First-principles data

[SevenNet-l3i5 (machine-learned potential)] MnPdCuGe2 (I-4m2, No. 119): ΔH_f = 0.01 eV per atom
[PET-OMAD-S (machine-learned potential)] BeHg2Cd2S5 (Imm2, No. 44): ΔH_f = -0.49 eV per atom
[MS-B86bl] CaMn2As2 (P-3m1, No. 164) (remark: not the ground state): ΔH_f = -0.59 eV per atom
[vdW-DF-C09] Lu4Se3S3 (Pmc21) (remark: doubtful: it includes the strain energy of another functional's geometry): ΔH_f = -2.05 eV per atom
[PET-OMAD-S (machine-learned potential)] TaPt (Cmcm, No. 63): ΔH_f = -0.61 eV per atom
[PET-OMAD-S (machine-learned potential)] BaAuZnIn (R3m, No. 160): ΔH_f = -0.41 eV per atom
[WC] Ti2Zr2N3 (C2/m, No. 12) (remark: doubtful: it includes the strain energy of another functional's geometry): ΔH_f = -1.70 eV per atom
[PBEsol] BaGa3Sn (I4mm, No. 107): ΔH_f = -0.46 eV per atom
[LDA] K2AlGaSe4 (I-4): ΔH_f = -1.02 eV per atom
[PBEsol] spinel Fe2PbO4 (remark: not the ground state): ΔH_f = -1.05 eV per atom
[MACE-MPA-0 (machine-learned potential)] Tl2PdClBr3 (Amm2): ΔH_f = -0.85 eV per atom
[PBEsol] NbPt (P4/nmm, No. 129): ΔH_f = -0.42 eV per atom